{"formula": "RhMnCa", "sg": "P4/nmm, No. 129", "xc": "r2SCAN meta-GGA", "minimum manganese–rhodium bond distance d_min [angstrom]": 2.57, "minimum calcium–rhodium bond distance d_min [angstrom]": 3.06}
{"formula": "C12H14Br2N2Zn", "sg": "C2/c", "xc": "r2SCAN+rVV10", "minimum nitrogen–hydrogen bond distance d_min [angstrom]": 1.02, "minimum hydrogen–carbon bond distance d_min [angstrom]": 1.08, "smallest carbon–carbon separation d_min [angstrom]": 1.39, "minimum nitrogen–zinc bond distance d_min [angstrom]": 2.04, "minimum zinc–bromine bond distance d_min [angstrom]": 2.39}